Simulation summary

We ran GGA-PBEsol on Ba2YNbO6 [Fm-3m] (remark: doubtful) and found that its CBM effective mass is 0.65 m₀.
When Cu<sub>2</sub>ZnTiSe<sub>4</sub> [I-42m] is calculated with GGA-PBEsol, the CBM effective mass is 1.10 m₀.
When In2Al5As4P3 [R3m] (at 0.5 GPa) is calculated with GGA-PBEsol, the CBM effective mass is 0.35 m₀.
We ran GGA-PBEsol on ZnTiP2O8 [C2/m] (remark: doubtful) and found that its CBM effective mass is 2.67 m₀.